First-principles data

sublimation Ho(O2CtBu)3(s) → Ho(O2CtBu)3(g), chain structure, space group P63/m, an ordered model of a disordered crystal
functional: rev-vdW-DF2
remark: this method missed its lab check on differences between like compounds; the volume may be wrong, to judge by measurements; this functional's sublimation energies depend on the pseudopotentials
static sublimation energy (no vibrations): 259.2 kJ/mol
sublimation enthalpy at 298 K: 252.9 kJ/mol

crystalline OsF6, 4 formula units per primitive unit cell of the Pnma molecular crystal
functional: r2SCAN+rVV10//rev-vdW-DF2
remark: the same calculation in rev-vdW-DF2 missed its lab check on differences between like compounds; the crystal's electronic state is unsure; a free molecule's electronic state is unsure
static sublimation energy (no vibrations): 56.7 kJ/mol
sublimation enthalpy at 298 K: 50.9 kJ/mol

solid Mo(C13H28N3)(NtBu)2Cl (C13H28N3 has SMILES CC(C)N=C([N-]C(C)C)N(C(C)C)C(C)C), molecular solid, P-1, 2 f.u. per primitive cell, assumed isostructural with the tungsten analogue
functional: r2SCAN-D4//rev-vdW-DF2
remark: the same calculation in rev-vdW-DF2 missed its lab check on differences between like compounds
static sublimation energy (no vibrations): 120.6 kJ/mol
sublimation enthalpy at 298 K (estimated as the static energy minus 2RT): 115.6 kJ/mol
D4 dispersion part of the static sublimation energy: 84.3 kJ/mol

solid Al(C13H25N2)(Me)2 (C13H25N2 has SMILES CC(=CC(C)=NC(C)(C)C)[N-]C(C)(C)C), molecular crystal, space group Fdd2, 2 formula units per primitive cell
functional: PBE0-D4//rev-vdW-DF2
remark: the same calculation in rev-vdW-DF2 missed its lab check on differences between like compounds
static sublimation energy (no vibrations): 96.9 kJ/mol
sublimation enthalpy at 298 K (estimated as the static energy minus 2RT): 92.0 kJ/mol
D4 dispersion part of the static sublimation energy: 106.6 kJ/mol

solid Zn(C18H24N3)2 (C18H24N3 has SMILES CC(C)(C)c1cccc([N-]c2cccc(C(C)(C)C)n2)n1), molecular P21 phase with a 4-formula-unit primitive cell
functional: rev-vdW-DF2
remark: this method missed its lab check on differences between like compounds; this functional's sublimation energies depend on the pseudopotentials
static sublimation energy (no vibrations): 193.6 kJ/mol
sublimation enthalpy at 298 K (estimated as the static energy minus 2RT): 188.6 kJ/mol
energy to separate the crystal into unrelaxed molecules: 212.1 kJ/mol
energy change of a free molecule on relaxing from its shape in the crystal: -18.6 kJ/mol

the sublimation 1/2 Al2(CH2SiMe3)4(dmae)2(s) → AlC12H32NOSi2(g) (CH2SiMe3 has SMILES C[Si](C)(C)[CH2-]), molecular crystal, space group C2/c, 2 formula units per primitive cell, hypothetical packing copied from the In analogue
functional: rev-vdW-DF2
remark: this method missed its lab check on differences between like compounds; this functional's sublimation energies depend on the pseudopotentials
static sublimation energy (no vibrations): 148.9 kJ/mol
sublimation enthalpy at 298 K (estimated as the static energy minus 2RT): 143.9 kJ/mol

solid BiNi(thd)2(hfac)3, disordered molecular crystal modeled as ordered, space group P-1, 2 formula units in the primitive cell
functional: r2SCAN-D4//rev-vdW-DF2
remark: the same calculation in rev-vdW-DF2 missed its lab check on differences between like compounds
static sublimation energy (no vibrations): 178.2 kJ/mol
sublimation enthalpy at 298 K (estimated as the static energy minus 2RT): 173.2 kJ/mol
D4 dispersion part of the static sublimation energy: 121.2 kJ/mol

the sublimation MoSF4(s) → MoSF4(g), chain structure, space group Pca21, 24 formula units per primitive cell
functional: PBE0-D4//rev-vdW-DF2
remark: the same calculation in rev-vdW-DF2 missed its lab check on differences between like compounds; the volume may be wrong, to judge by measurements
static sublimation energy (no vibrations): 71.1 kJ/mol
sublimation enthalpy at 298 K (estimated as the static energy minus 2RT): 66.1 kJ/mol
D4 dispersion part of the static sublimation energy: 50.0 kJ/mol

solid Cr(C14H24N)2 (C14H24N has SMILES Cc1c(C(C)(C)C)[n-]c(C(C)(C)C)c1C), molecular crystal, space group P21/c, Z = 4 in the primitive cell
functional: r2SCAN-D4//rev-vdW-DF2
remark: the same calculation in rev-vdW-DF2 missed its lab check on differences between like compounds
static sublimation energy (no vibrations): 111.8 kJ/mol
sublimation enthalpy at 298 K (estimated as the static energy minus 2RT): 106.8 kJ/mol
D4 dispersion part of the static sublimation energy: 87.2 kJ/mol

solid Ti(C15H39N4Si3)(Me) (C15H39N4Si3 has SMILES C[Si](C)(C)[N-]CCN(CC[N-][Si](C)(C)C)CC[N-][Si](C)(C)C), molecular crystal, space group Pbca, 8 formula units per primitive cell, hypothetical packing copied from the Zr analogue
functional: r2SCAN+rVV10//rev-vdW-DF2
remark: the same calculation in rev-vdW-DF2 missed its lab check on differences between like compounds
static sublimation energy (no vibrations): 121.9 kJ/mol
sublimation enthalpy at 298 K (estimated as the static energy minus 2RT): 116.9 kJ/mol

solid Lu(C12H22NO2)3 (C12H22NO2 has SMILES CCC(C=C([O-])C(C)(C)C)=NCCOC), molecular solid, P21/c, 4 f.u. per primitive cell, assumed isostructural with the erbium analogue
functional: rev-vdW-DF2
remark: this method missed its lab check on differences between like compounds; this functional's sublimation energies depend on the pseudopotentials
static sublimation energy (no vibrations): 191.1 kJ/mol
sublimation enthalpy at 298 K (estimated as the static energy minus 2RT): 186.1 kJ/mol
energy to separate the crystal into unrelaxed molecules: 205.1 kJ/mol
energy change of a free molecule on relaxing from its shape in the crystal: -14.0 kJ/mol

solid Hf(C5H5)2(CH6B)Cl (CH6B has SMILES [BH3-]C), molecular solid, P21/c, 8 f.u. per primitive cell, assumed isostructural with the zirconium analogue
functional: PBE0-D4//rev-vdW-DF2
remark: the same calculation in rev-vdW-DF2 missed its lab check on differences between like compounds
static sublimation energy (no vibrations): 101.5 kJ/mol
sublimation enthalpy at 298 K (estimated as the static energy minus 2RT): 96.6 kJ/mol
D4 dispersion part of the static sublimation energy: 93.3 kJ/mol

solid Pb(C4H10NS)2 (C4H10NS has SMILES CN(C)CC[S-]), molecular crystal, space group P212121, 4 formula units per primitive cell, an ordered model of a disordered crystal
functional: r2SCAN-D4//rev-vdW-DF2
remark: the same calculation in rev-vdW-DF2 missed its lab check on differences between like compounds
static sublimation energy (no vibrations): 119.6 kJ/mol
sublimation enthalpy at 298 K: 116.0 kJ/mol
D4 dispersion part of the static sublimation energy: 65.7 kJ/mol

solid Cr(thd)3, molecular crystal, space group C2/c, 4 formula units per primitive cell, hypothetical packing copied from the Sc analogue, an ordered model of a disordered crystal
functional: r2SCAN+rVV10//rev-vdW-DF2
remark: the same calculation in rev-vdW-DF2 missed its lab check on differences between like compounds
static sublimation energy (no vibrations): 155.6 kJ/mol
sublimation enthalpy at 298 K (estimated as the static energy minus 2RT): 150.6 kJ/mol

solid Ta(iPr-amd)(C5Me5)(NtBu), molecular P212121 phase with a 4-formula-unit primitive cell
functional: r2SCAN+rVV10//rev-vdW-DF2
remark: the same calculation in rev-vdW-DF2 missed its lab check on differences between like compounds
static sublimation energy (no vibrations): 135.1 kJ/mol
sublimation enthalpy at 298 K (estimated as the static energy minus 2RT): 130.1 kJ/mol

sublimation Al2(C11H21N3Si2)2(Me)2(s) → Al2(C11H21N3Si2)2(Me)2(g) (C11H21N3Si2 has SMILES C[Si](C)(C)N=c1cccc([N-][Si](C)(C)C)[n-]1), molecular crystal, space group P21/c, Z = 4 in the primitive cell
functional: r2SCAN+rVV10//rev-vdW-DF2
remark: the same calculation in rev-vdW-DF2 missed its lab check on differences between like compounds
static sublimation energy (no vibrations): 156.8 kJ/mol
sublimation enthalpy at 298 K (estimated as the static energy minus 2RT): 151.8 kJ/mol